DFT results

* Na$_2$InAsIBr$_5$ (P1): PBEsol volume per atom 32.0 A^3/atom
* CuPbAsO$_4$ (P$\bar{1}$): PBEsol theoretical band-gap energy 1.88 eV